When an unsupported 6-cation-layer Hf0.5Zr0.5O2 (100) slab cleaved from the monoclinic P21/c phase (Hf and Zr on alternate atomic planes, top and bottom surfaces each with 1 O exchanged for 1 NH per 27 Å² cell) is calculated with LDA on r2SCAN+rVV10 geometries (remark: not checked against measurements), the surface energy (mean of both faces, relative to the crystal and free NH3 and H2O at 0 K) is 2.5 J/m², the energy relative to the bulk monoclinic (P21/c) phase and free NH3 and H2O at 0 K is 707.0 meV per cation and the energy change from the bare film (per O replaced by NH, taking up NH3 and giving off H2O, negative if favorable) is 0.958 eV.

When a free-standing (100) slab of antipolar orthorhombic (Pbca) ZrO2 with 6 cation layers (orientation given for a 10.1 × 5.3 × 5.1 Å bulk cell, each surface with 2 NH in place of 2 O per 27 Å²) is calculated with r2SCAN+rVV10 (remark: not checked against measurements), the surface energy (mean of both faces, relative to the crystal and free NH3 and H2O at 0 K) is 3.2 J/m², the energy relative to the bulk monoclinic (P21/c) phase and free NH3 and H2O at 0 K is 918.3 meV per cation, the energy of the crystal that it was cut from relative to the bulk monoclinic (P21/c) phase is 21.0 meV per cation and the energy change from the bare film (per O replaced by NH, taking up NH3 and giving off H2O, negative if favorable) is 0.923 eV.

When a free-standing HfO2 slab (parent phase: tetragonal P42/nmc, orientation: (112), cation layers: 8) (indexed with a = 3.6 Å, b = 3.6 Å, c = 5.2 Å, coverage of 3 HF per 36 Å² on each surface) is calculated with r2SCAN on r2SCAN+rVV10 geometries (remark: not checked against measurements; it may have no barrier to the lower form; only metastable), the surface energy (mean of both faces, relative to the crystal and free HF at 0 K) is -1.1 J/m², the energy relative to the bulk monoclinic (P21/c) phase and free HF at 0 K is -157.3 meV per cation and the energy change from the bare film (per HF taken up, negative if favorable) is -2.200 eV.

We ran RPBE//rev-vdW-DF2 on the (201) surface of CuAl (C2/m) (outer planes as cut: AlCu/Al/Cu2/Cu at depths of 0.0/0.1/0.7/0.8 Å, axes: 12.1 × 4.1 × 6.9 Å) (remark: not checked against measurements) and found that its surface energy (at mid-range chemical potentials) is 1.1 J/m².

When a freestanding (11-20)-oriented α-Al2O3 (corundum structure, R-3c) film 6 cation layers thick (indexed with a = 4.8 Å, b = 4.8 Å, c = 13.0 Å, coverage of 5 H2O per 36 Å² on each surface) is calculated with LDA on r2SCAN+rVV10 geometries (remark: the same calculation in r2SCAN+rVV10 missed its lab check), the surface energy (mean of both faces, relative to the crystal and free H2O at 0 K) is -1.5 J/m² and the energy change from the bare film (per H2O taken up, negative if favorable) is -1.752 eV.

We ran PBEsol on the crystal surface cut parallel to the (2 -1 1) plane of NiAl (Pm-3m, #221) (unreconstructed, vicinal to Al-ended (100), third lowest-energy edge termination in PBEsol at midway chemical potentials, whose least coordinated atom is Al with 4 neighbours, with 1 more Al atom per period than the crystal and its terraces would have) (remark: not checked against measurements) and found that its surface energy (chemical potentials midway between the pure elements' limits) is 2.9 J/m².

We ran r2SCAN on r2SCAN+rVV10 geometries on brookite TiO2(001) (Pbca, free-standing slab, 6 cation layers) (2 O removed from each face of the 50 Å² slab cell with 2 F added for each one, indexed using cell edges of 9.2, 5.4 and 5.1 Å) (remark: not checked against measurements) and found that its surface energy (mean of both faces, relative to the crystal and free HF and H2O at 0 K) is -0.1 J/m², its energy change from the bare film (per O replaced by 2 F, taking up HF and giving off H2O, negative if favorable) is -1.993 eV and its magnitude of the difference between its faces' vacuum levels is 0.26 eV.

When a freestanding rutile-type GeO2 (P42/mnm) nanosheet with (001) faces and a thickness of 3 cation layers (bare slab, symmetry preserved) is calculated with PBEsol on r2SCAN+rVV10 geometries (remark: not checked against measurements; keeps its phase only while its symmetry is held), the surface energy (mean of both faces) is 2.4 J/m², the energy relative to the bulk rutile (P42/mnm) phase is 1900.2 meV per cation and the magnitude of the difference between its faces' vacuum levels is 0.00 eV.

When a (211)-oriented MoSi2 surface (I4/mmm, #139) (outer planes as cut: Si/Si/Mo/Si at depths of 0.0/0.5/0.9/1.4 Å, axes: 3.2 × 3.2 × 7.9 Å) is calculated with rev-vdW-DF2 (remark: not checked against measurements), the surface energy (at mid-range chemical potentials) is 2.6 J/m², the surface energy (Si-poor limit) is 2.8 J/m² and the surface energy (Si-rich limit) is 2.5 J/m².